DFT results

formula  space group  observed  functional  remark  formation energy [eV per atom]
RbSrLaWO6  F-43m, #216  -  LDA  -  -2.94
MnNbS4  P-6m2, #187  -  LDA  not the ground state; doubtful: it includes the strain energy of another functional's geometry  -0.91
NdNi2As2  P4/nmm, #129  -  GGA-PBE  -  -0.83
MgZnIn4O8  F-43m, #216  -  GGA-PBE  doubtful: it includes the strain energy of another functional's geometry  -1.67
RhTa3O8  P2/m  -  vdW-DF2  -  -2.68
AlB3P4  P-6m2  -  GGA-PBE  doubtful: it includes the strain energy of another functional's geometry  0.40
BaHfO2  R3m, #160  -  r²SCAN  doubtful: it includes the strain energy of another functional's geometry  -2.50
GeCSi2O8  C2, #5  -  PW91  -  -1.87
CePdBi  F-43m  -  SevenNet-l3i5 (machine-learned potential)  -  -0.85
TlGa2As3  I-4m2, #119  -  GGA-PBE  -  -0.17
Al4PAs3  Amm2, #38  -  LDA  -  -0.50
MnFePd  P3m1, #156  -  SevenNet-0 (machine-learned potential)  not the ground state  0.01
TiNb2TaC4  P2/m  -  LDA  doubtful: it includes the strain energy of another functional's geometry  -0.75
rocksalt ZrC  -  formation enthalpy -48.5 kcal/mol (298 K)  rSCAN  -  -1.07
TaSi4C5  Imm2, #44  -  r²SCAN  -  -0.14
W2MoGe2Si4  C2/m, #12  -  MS2  doubtful: it includes the strain energy of another functional's geometry  -0.20